Simulation summary

## ZrCo2P2, (100) film, about 7 Å thick (on the ordered crystal's own axes), with Ni for the outermost Co
hybrid DFT (HSE06) results
density of states N(E) averaged over approximately E_F ± 0.2 eV: 0.295 states/eV per atom

## Ag2Ga2GeO6 in C2/m
hybrid DFT (HSE06) results
calculated energy gap: 2.44 eV

## Eu2O2S in P-3m1, (10-11) surface, 5.9 Å film
HISS results
remark: doubtful: it includes the strain energy of another functional's geometry
E_surf: 1.70 J/m2

## ordered Mg0.5Cd0.5S0.5Te0.5(11-20) surface in R3m, 6.5 Å film
DFT (r2SCAN) results
electron affinity (EA): 3.46 eV